Computed values

K2B4O7 (P-1) was studied in revPBE+D3, where its formation energy equals -2.35 eV per atom. In experiments on K2B4O7 (phase not stated), the formation enthalpy is -3326.3 kJ/mol (298 K).